Calculated properties

non-crystalline HfO₂ with 6.7 surface OH groups per square nanometer, reaction O-[C5H13O2Si]* + Hf(MeCp)2Me(OMe) → O-Hf(MeCp)2(OMe)* + [C5H13O2Si]Me* (Hf(MeCp)2Me(OMe) = methoxo(methyl)bis(methylcyclopentadienyl)hafnium) at a full inhibitor layer of trimethoxy(propyl)silane (bound by Si(nPr)(OMe)3 + H* → SiC5H13O2* + CH4O; 2.5 per nm²), less one molecule per cell,, simulation cell cross-section 1.19 nm² by rev-vdW-DF2//r2SCAN+rVV10 (remark: not checked against measurements; a spectator ligand has slipped on or left its metal; one patch of a glass that a learned potential made) -> reaction energy (from the separated reactants to the adsorbed products) 0.27 eV
zinc-blende SiGe [F-43m], interstitial Ge, an ordered alloy, charge +1, spin 1/2, about Cs symmetry, nucleus: Si with 4 Ge at 2.42 to 2.44 Å, 2.84 Å from the atom with the most spin by PBEsol on HSE06 geometries (remark: this charge is never the stable one) -> net spin on the atom (in its Voronoi cell) 0.010 electrons
Pca2_1 Hf₀.₅Zr₀.₅O₂ (101) slab in vacuum (8 cation layers), polar axis: c, ordering: alternate Hf and Zr planes, cell area: 37 Å², adsorbed per face: 4 H₂O/cell, positive-to-negative face transfer: 1 H⁺/cell by r2SCAN+rVV10 (remark: not checked against measurements) -> mean cation Bader charge in cation layer 7 (counted from the polarization's positive face) 2.67 e, mean cation Bader charge in cation layer 8 (counted from the polarization's positive face) 2.67 e
H-terminated Si(111) with one H per top-layer Si atom, etch step H2O2(g) → H2O (near the surface, with no covalent bond to it) + O (on its neighbour Si and the site's own Si), with the surface's Si-Si (the named bond) parted (the first reaction of H2O2 near the Si-Si back bond of (*Si)2Si(OH)2; once the site has reacted with 1 H2O), 1.15 nm^2 surface supercell by transition-state theory on HSE06-D3(BJ)//r2SCAN+rVV10 with a ωB97M-V cluster correction (remark: r2SCAN+rVV10 missed its lab check on barriers; another bond may react more easily) -> log10 of the rate of crossing the barrier in s⁻¹ (from the gas at 1 Torr, per free site, 25 °C) -9.2, log10 of the rate of crossing the barrier in s⁻¹ (from the gas at 1 Torr, per free site, 250 °C) -4.8, log10 of the rate of crossing the barrier in s⁻¹ (from the gas at 1 Torr, per free site, 600 °C) -2.3, log10 of the rate constant of crossing the barrier in s⁻¹ (from the adsorbed state, 25 °C) -5.5, log10 of the rate constant of crossing the barrier in s⁻¹ (from the adsorbed state, 250 °C) 1.9, log10 of the rate constant of crossing the barrier in s⁻¹ (from the adsorbed state, 600 °C) 5.8
bare W(110), reaction [C4H10O3Si]H* + MoCl5 → [C4H10O3Si]MoCl4* + HCl at a full inhibitor layer of butyltrihydroxysilane (bound by Si(nBu)(OH)3 → SiC4H11O3* + ½ H2; 5.4 per nm²), less one molecule per cell,, 1.48 nm² cell, gas at 10 Pa by transition-state theory on rev-vdW-DF2//r2SCAN+rVV10 (remark: not checked against measurements; an unconfirmed saddle; each molecule is taken to wait as the bound ion; the adsorbed precursor is ionized, so this holds only at about one per cell; the reference layer relaxed to a lower form; with estimated vibrations) -> Arrhenius activation energy of the reaction from the adsorbed state (400 °C) 1.24 eV, log10 of the rate constant of the reaction from the adsorbed state in s⁻¹ (400 °C) 2.1
amorphous indium gallium zinc oxide with an atomic ratio of In:Ga:Zn = 3:2:1, In atom (neighbours O at 2.04, 2.06, 2.07 and 2.07 Å; nearest metal Ga at 3.27 Å; 5.02 Å from the defect) at an O vacancy (charge +1; the missing O was bonded to 1 In, 1 Ga and 1 Zn; nearest metals Ga at 1.9 Å, Zn at 2.5 Å, In at 2.6 Å, In at 3.1 Å and Ga at 3.4 Å) by LAK on r2SCAN geometries (remark: a learned potential made the glass; it may ionize in a larger cell; this form is never the stable one in HSE06) -> net s spin on the atom (in its PAW sphere) 0.005 electrons, net p spin on the atom (in its PAW sphere) 0.002 electrons, net d spin on the atom (in its PAW sphere) 0.001 electrons
non-crystalline InGaZnO₄ carrying 6.9 OH per nm² of surface, surface O atom (bonded to 2 Zn, and to Si of the adsorbate; 1.1 Å below the adsorbate-free surface's top heavy atom) beside intact adsorbed SiHCl3, adsorbed at a surface density of 0.86 × 10¹⁴ per cm² by HSE06 ΔSCF on r2SCAN+rVV10 geometries (remark: its lab check passed, but had no case like this; one small patch, and a learned potential made the glass; the surface is metastable, as it has a lower form; at best metastable, as a reacted form is lower; a bond of the surface opens) -> core-level O 1s binding energy (from the vacuum level of the adsorbate-free surface, calibrated to one measured line) 535.63 eV, core-level O 1s binding-energy shift (relative to the substrate's own line) 1.10 eV
RuAl [Pm-3m], N trapped at a vacancy of Al, N next to 1 Al and 4 Ru, one Ru atom moved from its own site to a site of Al, including the vacancy's formation, N taken from NH3 with release of H2, removed Al referred to the pure element by DFT-r2SCAN (remark: not checked against measurements) -> solution energy (without zero-point energy) 4.78 eV, solution energy (with zero-point energy) 4.38 eV